{"formula": "bare CoSi2(111), ending in a Si-Co-Si trilayer", "case": "As atom (bonded to 3 H, and to Co of the surface) of intact adsorbed AsH3, coverage 0.91 per nm²", "xc": "PBEsol ΔSCF on r²SCAN+rVV10 geometries", "remark": "not checked against measurements", "As 3d5/2 binding energy shift relative to As bonded to 3 H in gas-phase AsH₃, with the work function of the adsorbate-free surface added [eV]": -1.21}
{"formula": "gas-phase reaction WOF4 + NH3 → WOF3(NH2) + HF", "xc": "ωB97M(2)//PBE0-D3(BJ)", "remark": "not checked against measurements; the barrier from the reactants' complex may be much higher", "one-step barrier height in enthalpy at 298 K with respect to the free reactants [kJ mol⁻¹]": 71.8}
{"formula": "(0001) surface of wurtzite CoO bearing 5.7 bridging OH groups per square nanometre, representing cobalt native oxide", "case": "H2 adsorbed on a full inhibitor layer of acetylacetone (enol) (bound by Hacac + OH* → C5H7O2* + H2O; 2.8 per nm²), lateral cell area: 1.40 nm²", "xc": "r²SCAN+rVV10", "difference in cell dipole moment, after minus before adsorption (positive if its positive end points outward) [e Å]": 0.00, "ΔZPE for adsorption [eV]": 0.07, "ΔS_ads (harmonic, 250 °C, 1 bar) [J/(mol K)]": -85}
{"formula": "pristine tungsten (100) surface", "case": "one impact of a neutral 8 eV He atom, θ = 0° from the surface normal, impact parameter b = 1.18 Å (W, top layer) and 1.37 Å (W, depth 1.5 Å), T_slab = 0 K, depth = 0 at the topmost host atom, negative above", "xc": "r²SCAN molecular dynamics", "remark": "one trajectory, not a mean", "depth of the projectile at t = 0.7 fs [Å]": -3.27, "depth of the projectile at t = 4 fs [Å]": -2.62, "depth of the projectile at t = 7.3 fs [Å]": -1.97, "depth of the projectile at t = 10.8 fs [Å]": -1.32, "depth of the projectile at t = 14.6 fs [Å]": -0.69, "depth of the projectile at t = 19.1 fs [Å]": -0.24}
{"formula": "wurtzite-structure AlN containing 8.33 at.% boron and 8.33 at.% lutetium relative to total cations", "case": "zero stress, single Al₄₀B₄Lu₄N₄₈ SQS, monodomain state", "xc": "HSE06", "remark": "the same calculation in r2SCAN+rVV10 missed its lab check", "d33 piezoelectric coefficient [pm/V]": 6.8, "d31 piezoelectric coefficient [pm/V]": -2.8, "d15 piezoelectric coefficient [pm/V]": -2.8, "thin-film piezoelectric coefficient d33,f along c, substrate-clamped [pm/V]": 4.78}
{"formula": "WSi2", "sg": "I4/mmm", "xc": "RPBE on rescaled r²SCAN geometries", "remark": "not checked against measurements", "ballistic conductance per cross-sectional area of the bulk crystal for [001] transport at 300 K [×10¹⁵ S/m²]": 0.142}
{"formula": "a-In-Zn-O (cation ratio In:Zn = 1:2)", "case": "In atom (bonded to 7 O; to 6 O without the defect; 2.81 Å from the defect) at interstitial H (charge -1; as a hydroxyl; nearest metals Zn at 2.4 Å, Zn at 2.5 Å, In at 2.6 Å, In at 2.6 Å and In at 2.8 Å)", "xc": "HSE06 on r²SCAN geometries", "remark": "such values missed their lab check, which had only other elements; a learned potential made the glass; it may ionize in a larger cell; metals trap two of the electrons, and in HSE06 such forms are almost never as stable as charge +1; includes a lasting rearrangement of the glass", "C_Q (e²qQ/h) of ¹¹⁵In [MHz]": 172}
{"formula": "Si2N2O", "sg": "Cmc21", "case": "In migration by the interstitial mechanism, path: the lowest for long-range travel along one line, charge +1", "xc": "r²SCAN", "remark": "not checked against measurements", "lowest eigenvalue of the saddle-point elastic dipole tensor relative to the orientation-averaged ground state (positive for lattice expansion) [eV]": -4.7, "intermediate principal value of the saddle-point elastic dipole tensor relative to the orientation-averaged ground state (positive = expansive) [eV]": 0.2, "largest principal value of the saddle-point elastic dipole tensor relative to the orientationally averaged ground-state dipole tensor (positive for lattice expansion) [eV]": 8.7}
{"formula": "amorphous MoO3 with 4.1 OH per nm² (a model of molybdenum's native oxide)", "case": "reaction O-H* + RuO4 → O-RuO3(OH)*, 1.46 nm² cell, gas at 10 Pa", "xc": "transition-state theory on rev-vdW-DF2//r²SCAN+rVV10", "remark": "this method missed its lab check on sticking probabilities; an upper limit; from a constrained structure, not a true saddle; one patch of a glass that a learned potential made; the product can fall back, so it assumes a further step that takes 1 s; with estimated vibrations", "log10 of net reaction events per site per second at 150 °C, disregarding competing reactions": -18.5, "log10 of net reaction events per site per second at 250 °C, disregarding competing reactions": -17.2, "log10 of net reaction events per site per second at 350 °C, disregarding competing reactions": -16.3, "log10 of net reaction events per site per second at 450 °C, disregarding competing reactions": -15.6}
{"formula": "tetragonal Hf₀.₅Zr₀.₅O₂ in P42/nmc with Sc at 6.25% of the cation sites, compensating O vacancies at 1.56% and non-compensating O vacancies at 3.12% of the O sites", "case": "fully relaxed, single Hf₁₅Zr₁₅Sc₂O₆₁ SQS", "xc": "PBEsol", "remark": "not checked against measurements; the tetragonal cell is distorted, and is tetragonal only on average", "pseudocubic lattice parameter, shortest axis [Å]": 5.059, "middle pseudocubic lattice parameter [Å]": 5.060, "largest pseudocubic lattice parameter [Å]": 5.141}
{"formula": "C15 LuRh₂", "sg": "Fd3̄m", "case": "DFT-r2SCAN optimised crystal structure", "xc": "LAK + Boltzmann transport with a constant relaxation time", "remark": "the same calculation in r2SCAN missed its lab check on Hall coefficients for a constant mean free path", "ordinary low-field Hall coefficient RH at 295 K (negative for electrons) [×10⁻¹⁰ m³/C]": 0.160}
{"formula": "gas-phase reaction GeCp2 + H2O → GeCp(OH) + CpH", "xc": "transition-state theory on ωB97M-V//PBE0-D3(BJ)", "remark": "not checked against measurements; the barrier from the reactants' complex may be much higher", "log10(k′/s⁻¹), with k′ the pseudo-first-order rate constant at 100 Pa co-reactant and 200 °C": -4.0, "log10(k′/s⁻¹), with k′ the pseudo-first-order rate constant at 100 Pa co-reactant and 300 °C": -3.0, "log10(k′/s⁻¹), with k′ the pseudo-first-order rate constant at 100 Pa co-reactant and 400 °C": -2.2}